DFT (r2SCAN) gives neutral Ta on the Hf site (site 1 of 2) in rhombohedral Hf4TaC5 (R-3m) (30 atoms/cell) a mean outward shift of the defect site's first shell of neighbours of -0.042 Å and a largest shift of a host atom of 0.045 Å.

DFT (r2SCAN) gives neutral Sc on the Zn site in cubic Sc2RhZn (Fm-3m) (32 atoms/cell) a mean outward shift of the defect site's first shell of neighbours of 0.091 Å and a largest shift of a host atom of 0.091 Å.

DFT (r2SCAN) gives a neutral Ni vacancy (16-fold site) in MgNi3 (P-4m2) (24-atom cell) a mean outward shift of the defect site's first shell of neighbours of 0.018 Å and a largest shift of a host atom of 0.077 Å.

DFT (r2SCAN) gives neutral Bi on the Te site in orthorhombic LaBiTe (Pnma) (24 atoms/cell) a mean outward shift of the defect site's first shell of neighbours of -0.009 Å and a largest shift of a host atom of 0.105 Å.

DFT (r2SCAN) predicts that a neutral Mg vacancy defect in orthorhombic CsMg2Zn2As3 (Pmmm) (32 atoms/cell) has a mean outward shift of the defect site's first shell of neighbours of -0.025 Å and a largest shift of a host atom of 0.197 Å.

hybrid DFT (HSE06) gives a neutral O vacancy defect (site 2 of 8) in monoclinic Al2TaNbO8 (Cm) (36 atoms/cell) a mean outward shift of the defect site's first shell of neighbours of -0.045 Å and a largest shift of a host atom of 0.133 Å.

hybrid DFT (HSE06) gives a neutral Rb vacancy (7-fold site) in RbMnO2 (P-1) (24-atom cell) (remark: not the ground state) a mean outward shift of the defect site's first shell of neighbours of 0.062 Å and a largest shift of a host atom of 0.620 Å.

DFT (PBEsol) gives a neutral Ag vacancy defect in monoclinic Ag2Sn3Se8 (C2/m) (26 atoms/cell) a mean outward shift of the defect site's first shell of neighbours of -0.058 Å and a largest shift of a host atom of 0.949 Å.

DFT (r2SCAN) predicts that a neutral Mo vacancy defect (site 3 of 3) in rhombohedral NbMo7 (R-3m) (32 atoms/cell) has a mean outward shift of the defect site's first shell of neighbours of -0.016 Å and a largest shift of a host atom of 0.070 Å.

DFT (r2SCAN) gives neutral Al on the Zn site in triclinic Mg5Zn4Al4 (P-1) (26 atoms/cell) a mean outward shift of the defect site's first shell of neighbours of 0.043 Å and a largest shift of a host atom of 0.083 Å.

DFT (r2SCAN) predicts that a neutral O vacancy in Ba2FeBiO6 (I4/mmm) (30-atom cell) (remark: not the ground state; doubtful: the result may have an error that comes from the set-up or the analysis) has a mean outward shift of the defect site's first shell of neighbours of 0.142 Å.

DFT (r2SCAN) predicts that neutral Pd on the Cu site in monoclinic HfPd5Cu2 (C2/m) (32 atoms/cell) has a mean outward shift of the defect site's first shell of neighbours of 0.029 Å and a largest shift of a host atom of 0.075 Å.